Task: estimate the r2SCAN result for an In atom (bonded to 6 O; 2.85 Å from the defect) at interstitial H (charge +1; as a hydroxyl; nearest metals In at 2.6 Å, In at 2.6 Å, In at 2.7 Å, In at 2.8 Å and In at 2.8 Å) in amorphous indium zinc oxide with an atomic In:Zn ratio of 1:1 (remark: such values missed their lab check, which had only other elements; a learned potential made the glass; includes a lasting rearrangement of the glass).
Answer: ¹¹⁵In quadrupolar coupling constant C_Q 289 MHz and EFG asymmetry parameter η 0.73

Task: estimate the r2SCAN result for an In atom (bonded to 4 O; 3.10 Å from the defect) at an O vacancy (charge +2; the missing O was bonded to 3 In and 1 Ga; nearest metals In at 2.2 Å, Ga at 2.2 Å, In at 2.4 Å, In at 2.7 Å and Zn at 3.0 Å) in amorphous phase of In-Ga-Zn-O with 4:1:1 cation stoichiometry (remark: not checked against measurements; a learned potential made the glass; includes a lasting rearrangement of the glass; without the cell's charged background, about 0.2 eV higher per unit of positive charge; with the core hole its sign may differ).
Answer: In 1s BE shift (initial state only) vs. mean In BE of the defect-free film 0.48 eV and initial-state chemical shift of the In 1s XPS binding energy from the same atom's defect-free value 0.03 eV

Q: What does scalar-relativistic Hartree-Fock give for a pair of neutral H and Mn atoms in vacuum (lowest state found, impact parameter b = 0, vs. Ecm) (remark: not checked against measurements)?
A: The r_min at 1 eV is 1.243 Å, the r_min at 3 eV is 1.128 Å, the r_min at 10 eV is 0.886 Å, the r_min at 30 eV is 0.644 Å, the r_min at 100 eV is 0.4342 Å and the r_min at 300 eV is 0.2835 Å.

Q: What does rev-vdW-DF2 give for C adsorbed on Ru(0001) (carbon coverage of 1.7 nm⁻², most stable position) (remark: this method missed its lab check on pure metals)?
A: The adsorption energy of carbon with respect to gaseous CH4 less 2 H2 (negative values are exothermic) is 1.13 eV.